Computed values

1. tetragonal ThMn2AlGe(102) surface (I4mm, #107): r²SCAN surface energy γ 1.50 J m⁻²
2. Ni6MoO8 (Fm-3m): r²SCAN+U formation energy from the elements -1.29 eV atom⁻¹